Computed values

Compound & Space group & Case & Theory & Remark & log10 of the iodine solubility (atoms per host atom) at 100 °C & log10 of the iodine solubility (atoms per host atom) at 400 °C & log10 of the iodine solubility (atoms per host atom) at 800 °C \\
\hline
Ir & Fm-3m & I trapped at a vacancy, vacancies in equilibrium, under 1 bar of I2, if no compound forms & PBEsol on rescaled r²SCAN geometries & not checked against measurements & -60.9 & -35.7 & -24.0 \\